First-principles data

Formula	Symmetry	System	Method	Remark	Result
K2TlCl3	#71	(100)-plane biaxial strain: +1%	DFT (LDA)	-	total energy per atom referenced to zero strain 0.752 meV atom⁻¹; mean biaxial stress (tension positive) 0.407 GPa
La3CuSnSe7	P63	-4.5% uniaxial strain along [11-20]	DFT-PBEsol	-	total energy per atom referenced to zero strain 11.54 meV atom⁻¹; tension-positive uniaxial stress -2.911 GPa
Ag2TeI4	#87	(100)-plane biaxial strain: -0.8%	MACE-MPA-0 (machine-learned potential)	-	total energy per atom referenced to zero strain 0.329 meV atom⁻¹; mean biaxial stress (tension positive) -0.167 GPa
Cu2CdGeSeTe3	Cm	+1.5% biaxial strain in the (001) plane	MACE-MPA-0 (machine-learned potential)	-	total energy per atom referenced to zero strain 1.986 meV atom⁻¹; mean biaxial stress (tension positive) 0.747 GPa
MgRh5	R32	+2.4% biaxial strain in the (0001) plane	PET-OMat-S (machine-learned potential)	-	total energy per atom referenced to zero strain 16.89 meV atom⁻¹; mean biaxial stress (tension positive) 7.300 GPa
rhombohedral graphite (C)	R-3m	+2.25% shear strain between [1-100] and [11-20]	BEEF-vdW	-	total energy per atom referenced to zero strain 6.120 meV atom⁻¹; shearing stress 9.047 GPa
Rb2PdHg2Cl8	#12	+2.25% shear deformation between [010] and [001]	mBEEF	-	total energy per atom referenced to zero strain 0.176 meV atom⁻¹; shearing stress 0.081 GPa
K2Li2SeTe	#99	-2.4% [110] uniaxial strain	DFT (r2SCAN)	-	total energy per atom referenced to zero strain 2.162 meV atom⁻¹; tension-positive uniaxial stress -1.082 GPa
KLiO	#64	+0.75% shear deformation between [100] and [010]	DFT (LDA)	-	total energy per atom referenced to zero strain -0.012 meV atom⁻¹; shearing stress 0.006 GPa
InGa3P4	P3m1	-3.6% biaxial strain in the (10-10) plane, other dimensions held	PET-OMat-S (machine-learned potential)	-	total energy per atom referenced to zero strain 33.66 meV atom⁻¹; mean biaxial stress (tension positive) -7.254 GPa
RuCo2Ni2	#166	under biaxial strain of +1.6% in the (0001) plane, other dimensions fixed	HISS	doubtful	total energy per atom referenced to zero strain 6.524 meV atom⁻¹; mean biaxial stress (tension positive) 4.776 GPa
In5Ga2Sb3As4	R3m	-2.4% uniaxial strain along [0001]	CHGNet 0.3.0 (machine-learned potential)	-	total energy per atom referenced to zero strain 1.057 meV atom⁻¹; tension-positive uniaxial stress -0.451 GPa